We ran HSE06 on ThB4O8 (space group Pnma, no. 62) and found that its total magnetic moment per atom is 0.0 Bohr magnetons per atom.
We ran r2SCAN on La2CdAsP3 (space group P21) and found that its total magnetic moment per atom is 0.0 Bohr magnetons per atom.